DFT results

At the r²SCAN level, Y2IrIn8 (P4/mmm) shows an interband imaginary permittivity ε″ at 3 eV of 11 and an interband imaginary permittivity ε″ at 5 eV of 7.0.